Mn replacing Ga (MnGa) in alpha-GaN (charge 0, spin 2, about C3v symmetry, nucleus: Mn with 4 N at 1.91 to 2.01 Å, part of the defect and with the most spin) was studied in DFT-HSE06 (remark: not checked against measurements), where its quadrupole coupling eQVzz/h of ⁵⁵Mn equals 109 MHz and its field-gradient asymmetry η equals 0.00. Within r²SCAN on HSE06 geometries, Mn on Hf's site in monoclinic HfO2 [P21/c] (charge -2, spin 5/2, about C1 symmetry, nucleus: Mn with 7 O at 2.09 to 2.44 Å, part of the defect and with the most spin) (remark: not checked against measurements) is found to have a quadrupole coupling eQVzz/h of ⁵⁵Mn of 17.2 MHz.